DFT results

At the r2SCAN+rVV10 level, Pm-3m Mg3NF3(100) on Fm-3m NaBr(100) shows a work of separation of 0.749 J/m², a shortest distance across of 2.61 Å and an interface dipole of -1.15 eV.